Calculations on the gas-phase reaction Ru(cyclo[CHCHCHCHN])(EtCp) + Si(OH)(OSiH3)3 → Ru(EtCp)(OH) + Si(OSiH3)3(cyclo[NCHCHCHCH]) (second reactant: a molecular model of a lone silanol; surface modeled: silica) with transition-state theory with Eckart tunneling on PBE0-D3(BJ)//ωB97X-D3(BJ) (remark: not checked against measurements; in ωB97M-V at 300 °C it's limited by the products' separation, so only an upper bound) yield a log10 rate constant (cm3 molecule-1 s-1, 100 °C, high-P limit) of -38.6, a log10 rate constant (cm3 molecule-1 s-1, 200 °C, high-P limit) of -32.3, a log10 rate constant (cm3 molecule-1 s-1, 300 °C, high-P limit) of -28.2 and a log10 rate constant (cm3 molecule-1 s-1, 400 °C, high-P limit) of -25.4.

Calculations on the protonolysis reaction TaF5 + (CH3)2NNH2 → Ta(CH3N(CH3)NH)F4 + HF in the gas phase with transition-state theory with Eckart tunneling on PW6B95-D3(BJ)//ωB97X-D3(BJ) (remark: the same calculation in ωB97M-V missed its lab check on rates; the pair may be trapped as a complex) yield a log10 rate constant (cm3 molecule-1 s-1, 100 °C, high-P limit) of -15.8, a log10 rate constant (cm3 molecule-1 s-1, 200 °C, high-P limit) of -15.6, a log10 rate constant (cm3 molecule-1 s-1, 300 °C, high-P limit) of -15.5 and a log10 rate constant (cm3 molecule-1 s-1, 400 °C, high-P limit) of -15.4.

With transition-state theory with Eckart tunneling on r2SCAN-D4//ωB97X-D3(BJ), we obtain for the gas-phase reaction Pt(CH3)2(CO)2 + HCl → Pt(CH3)Cl(CO)2 + CH4 (remark: the same calculation in ωB97M-V missed its lab check on rates) a log10 rate constant (cm3 molecule-1 s-1, 100 °C, high-P limit) of -23.1, a log10 rate constant (cm3 molecule-1 s-1, 200 °C, high-P limit) of -21.0, a log10 rate constant (cm3 molecule-1 s-1, 300 °C, high-P limit) of -19.6 and a log10 rate constant (cm3 molecule-1 s-1, 400 °C, high-P limit) of -18.6.

Calculations on the gas-phase protolysis SiH4 + HI → SiH3I + H2 with transition-state theory with Eckart tunneling on PBE0-D3(BJ)//ωB97X-D3(BJ) (remark: the same calculation in ωB97M-V missed its lab check on rates) yield a log10 rate constant (cm3 molecule-1 s-1, 100 °C, high-P limit) of -31.4, a log10 rate constant (cm3 molecule-1 s-1, 200 °C, high-P limit) of -27.2, a log10 rate constant (cm3 molecule-1 s-1, 300 °C, high-P limit) of -24.4 and a log10 rate constant (cm3 molecule-1 s-1, 400 °C, high-P limit) of -22.5.

With transition-state theory with Eckart tunneling on PBE0-D3(BJ)//ωB97X-D3(BJ), we obtain for the gas-phase reaction MoOCl4 + Si(OH)(OSiH3)3 → MoO(OH)Cl3 + SiCl(OSiH3)3 (second reactant: a molecular model of a lone silanol; surface modeled: silica) (remark: not checked against measurements) a log10 rate constant (cm3 molecule-1 s-1, 100 °C, high-P limit) of -25.5, a log10 rate constant (cm3 molecule-1 s-1, 200 °C, high-P limit) of -23.8, a log10 rate constant (cm3 molecule-1 s-1, 300 °C, high-P limit) of -22.6 and a log10 rate constant (cm3 molecule-1 s-1, 400 °C, high-P limit) of -21.8.

With transition-state theory with Eckart tunneling on PW6B95-D3(BJ)//ωB97X-D3(BJ), we obtain for the addition channel of the gas-phase MoOF4 + SiH4 reaction leading to Mo(SiH3)(OH)F4 (remark: not checked against measurements; may be far slower at low pressure) a log10 rate constant (cm3 molecule-1 s-1, 100 °C, high-P limit) of -43.4, a log10 rate constant (cm3 molecule-1 s-1, 200 °C, high-P limit) of -37.0, a log10 rate constant (cm3 molecule-1 s-1, 300 °C, high-P limit) of -32.8 and a log10 rate constant (cm3 molecule-1 s-1, 400 °C, high-P limit) of -29.7.

Calculations on the gas-phase abstraction Ir(MeCp)(cod) + CH3 → Ir(cyclo[CH2CH2CHCHCH2CHCHCH])(MeCp) + CH4 (cod: 1,5-cyclooctadiene) with transition-state theory with Eckart tunneling on PBE0-D3(BJ)//ωB97X-D3(BJ) (remark: not checked against measurements) yield a log10 rate constant (cm3 molecule-1 s-1, 100 °C, high-P limit) of -15.6, a log10 rate constant (cm3 molecule-1 s-1, 200 °C, high-P limit) of -15.2, a log10 rate constant (cm3 molecule-1 s-1, 300 °C, high-P limit) of -14.8 and a log10 rate constant (cm3 molecule-1 s-1, 400 °C, high-P limit) of -14.6.

With transition-state theory with Eckart tunneling on r2SCAN-D4//ωB97X-D3(BJ), we obtain for AlH(CH3)2 + SiH2Cl2 → AlH(SiHCl2)(CH3) + CH4 (silylation, gas phase) (remark: not checked against measurements) a log10 rate constant (cm3 molecule-1 s-1, 100 °C, high-P limit) of -27.9, a log10 rate constant (cm3 molecule-1 s-1, 200 °C, high-P limit) of -25.2, a log10 rate constant (cm3 molecule-1 s-1, 300 °C, high-P limit) of -23.3 and a log10 rate constant (cm3 molecule-1 s-1, 400 °C, high-P limit) of -21.9.

Calculations on the gas-phase protolysis GeCl4 + HCOOH → GeCl3OCHO + HCl with transition-state theory with Eckart tunneling on CCSD(T)//ωB97X-D3(BJ) (remark: the same calculation in ωB97M-V missed its lab check on rates; its basis overbinds saddles with such heavy atoms, so the barrier is probably too low) yield a log10 rate constant (cm3 molecule-1 s-1, 100 °C, high-P limit) of -26.0, a log10 rate constant (cm3 molecule-1 s-1, 200 °C, high-P limit) of -23.5, a log10 rate constant (cm3 molecule-1 s-1, 300 °C, high-P limit) of -21.9 and a log10 rate constant (cm3 molecule-1 s-1, 400 °C, high-P limit) of -20.7.

Calculations on the gas-phase reaction MoOCl4 + SiF(OH)(OSiH3)2 → Mo(OSiF(OSiH3)2)(OH)Cl4 (second reactant: a molecular model of a silanol beside a fluoride; surface modeled: silica) with transition-state theory with Eckart tunneling on PW6B95-D3(BJ)//ωB97X-D3(BJ) (ωB97X-V for some structures) (remark: not checked against measurements) yield a log10 rate constant (cm3 molecule-1 s-1, 100 °C, high-P limit) of -28.4, a log10 rate constant (cm3 molecule-1 s-1, 200 °C, high-P limit) of -26.0, a log10 rate constant (cm3 molecule-1 s-1, 300 °C, high-P limit) of -24.5 and a log10 rate constant (cm3 molecule-1 s-1, 400 °C, high-P limit) of -23.3.

Calculations on the gas-phase addition MoOCl4 + CH3OH → Mo(CH3O)(OH)Cl4 with transition-state theory with Eckart tunneling on ωB97M-V//ωB97X-D3(BJ) (ωB97X-V for some structures) (remark: not checked against measurements; may be far slower at low pressure) yield a log10 rate constant (cm3 molecule-1 s-1, 100 °C, high-P limit) of -28.2, a log10 rate constant (cm3 molecule-1 s-1, 200 °C, high-P limit) of -25.4, a log10 rate constant (cm3 molecule-1 s-1, 300 °C, high-P limit) of -23.5 and a log10 rate constant (cm3 molecule-1 s-1, 400 °C, high-P limit) of -22.1.

Calculations on the gas-phase addition Ta((CH3)3CN)(N(CH3)2)3 + H2 → TaH((CH3)3CNH)(N(CH3)2)3 with transition-state theory with Eckart tunneling on PW6B95-D3(BJ)//ωB97X-D3(BJ) (remark: not checked against measurements; may be far slower at low pressure) yield a log10 rate constant (cm3 molecule-1 s-1, 100 °C, high-P limit) of -27.6, a log10 rate constant (cm3 molecule-1 s-1, 200 °C, high-P limit) of -24.4, a log10 rate constant (cm3 molecule-1 s-1, 300 °C, high-P limit) of -22.3 and a log10 rate constant (cm3 molecule-1 s-1, 400 °C, high-P limit) of -20.7.